r2SCAN meta-GGA predicts that a substitutional indium impurity at the hafnium site in monoclinic hafnia (total spin moment of 1 μB in the 0 charge state and 0 μB in the -1 charge state) (remark: the same atoms are lower as another defect; depends on the cell's size; such energies were too low in their lab check) has a vertical emission energy for radiative electron capture at charge state 0 of 4.17 eV.